Calculated properties

La3Ta2N6, (101) film, about 12 Å thick; DFT (PBEsol); work function: 2.69 eV
Ge2AlTaO6 (R3), sheet, 1 layer; HSE06 hybrid DFT; computed band gap: 3.92 eV
NbMo$_{2}$WIr$_{8}$Al$_{4}$ (I4/mmm); DFT (PBEsol); electronic density of states near the Fermi level (within about 0.4 eV): 0.350 states/eV per atom; mixing energy relative to MoWIr$_{4}$Al$_{2}$ and NbMoIr$_{4}$Al$_{2}$ in the P4/mmm structure: -7.274 meV/atom
tetragonal Ti6TaMoCu4 (I4/mmm, no. 139); DFT (PBEsol); E$_{form}$: -0.05 eV atom⁻¹
Cu2MoCl6, sheet; HISS; computed gap between the highest occupied and lowest unoccupied levels: 1.527 eV; maximum spin magnetic moment on a single atom: 1.618 μB
LaZn$_{3}$In (C2/m), Ga atom occupying a Zn lattice site (4-fold site), substitution level 1/18; vdW-DF2; electronic density of states near the Fermi level (within about 0.4 eV): 0.459 states/eV per atom
anti-post-perovskite V$_{3}$PN, (110) facet, 8.8 Å thick film; HISS; computed band gap: 0.00 eV [observed: bulk V3PN (filled Re3B type, Cmcm): band gap = 0 eV (a metal, no gap)]
NaCrSe2 (R3m), (11-20) surface, 3.7 Å film; r2SCAN+SOC; work function: 4.34 eV
Rb$_{2}$SrCr$_{2}$O$_{8}$ (R-3m); r2SCAN meta-GGA; electron effective mass m*: 2.96 mₑ
CrB-type YGe, (110) facet, 15.8 Å thick film; optB88-vdW; work function: 2.64 eV
NiSi$_{2}$ (Fm-3m), In atom occupying a Ni lattice site, substitution level 1/16; DFT (PBEsol); energy of substitution: 4.89 eV
body-centered cubic Au, substitutional Co atom, substitution level 1/32; r2SCAN meta-GGA (remark: doubtful: it includes the strain energy of another functional's geometry); energy of substitution: 0.82 eV